Within r2SCAN+rVV10, ZnNiMnTe3 (space group P21/m) is found to have a minimum nickel–tellurium bond distance d<sub>min</sub> of 2.53 Å, a minimum zinc–tellurium bond distance d<sub>min</sub> of 2.63 Å and a minimum nickel–manganese bond distance d<sub>min</sub> of 2.64 Å.
Within r2SCAN+rVV10, monoclinic At6 Gd1 Sb1 (space group No. 5) is found to have a minimum antimony–astatine bond distance d<sub>min</sub> of 3.11 Å and a minimum gadolinium–astatine bond distance d<sub>min</sub> of 3.14 Å.
Within DFT-r2SCAN, orthorhombic H1 Li2 P1 Se4 (space group No. 31) is found to have a minimum hydrogen–selenium bond distance d<sub>min</sub> of 1.47 Å, a minimum phosphorus–selenium bond distance d<sub>min</sub> of 2.17 Å and a minimum lithium–selenium bond distance d<sub>min</sub> of 2.52 Å.
tetragonal Li1 Mg1 P1 S4 (space group No. 82) was studied in DFT-r2SCAN, where its minimum phosphorus–sulfur bond distance d<sub>min</sub> equals 2.05 Å, its minimum lithium–sulfur bond distance d<sub>min</sub> equals 2.44 Å and its minimum magnesium–sulfur bond distance d<sub>min</sub> equals 2.46 Å.
tetragonal Cs<sub>2</sub>CuHgF<sub>6</sub> (cesium copper mercury fluoride) (space group No. 139) was studied in r2SCAN+U, where its minimum copper–fluorine bond distance d<sub>min</sub> equals 1.91 Å, its minimum mercury–fluorine bond distance d<sub>min</sub> equals 2.08 Å and its minimum cesium–fluorine bond distance d<sub>min</sub> equals 3.12 Å.
Within DFT-r2SCAN, hexagonal Sc-Mg-Sn compound ScMgSn (space group No. 194) is found to have a minimum magnesium–tin bond distance d<sub>min</sub> of 2.79 Å and a minimum scandium–magnesium bond distance d<sub>min</sub> of 3.23 Å.
Cs3Na2ZnF9 (space group P-3m1) was studied in DFT-r2SCAN, where its minimum zinc–fluorine bond distance d<sub>min</sub> equals 1.94 Å, its minimum sodium–fluorine bond distance d<sub>min</sub> equals 2.25 Å and its minimum cesium–fluorine bond distance d<sub>min</sub> equals 3.05 Å.
trigonal Ta-V-In compound Ta<sub>3</sub>V<sub>8</sub>In (space group No. 156) was studied in DFT-r2SCAN, where its distance between nearest vanadium atoms equals 2.47 Å, its minimum tantalum–vanadium bond distance d<sub>min</sub> equals 2.89 Å and its minimum vanadium–indium bond distance d<sub>min</sub> equals 2.97 Å.
Within DFT-r2SCAN, monoclinic NaFeVS<sub>3</sub> (sodium iron vanadium sulfide) (space group No. 11) is found to have a minimum iron–sulfur bond distance d<sub>min</sub> of 2.20 Å, a minimum vanadium–sulfur bond distance d<sub>min</sub> of 2.46 Å and a minimum sodium–sulfur bond distance d<sub>min</sub> of 2.77 Å.
tetragonal Ni-Au-Al compound NiAuAl<sub>2</sub> (space group No. 123) was studied in DFT-r2SCAN, where its minimum nickel–aluminum bond distance d<sub>min</sub> equals 2.50 Å and its minimum gold–aluminum bond distance d<sub>min</sub> equals 2.75 Å.
Within r2SCAN+U, tetragonal AcCdCr<sub>2</sub>O<sub>8</sub> (actinium cadmium chromium oxide) (space group No. 119) is found to have a minimum chromium–oxygen bond distance d<sub>min</sub> of 1.65 Å, a minimum actinium–oxygen bond distance d<sub>min</sub> of 2.48 Å and a minimum cadmium–oxygen bond distance d<sub>min</sub> of 2.49 Å.
Within DFT-r2SCAN, tetragonal Zr-Fe-Rh compound Zr<sub>2</sub>FeRh (space group No. 123) is found to have a minimum zirconium–iron bond distance d<sub>min</sub> of 2.77 Å and a minimum zirconium–rhodium bond distance d<sub>min</sub> of 2.84 Å.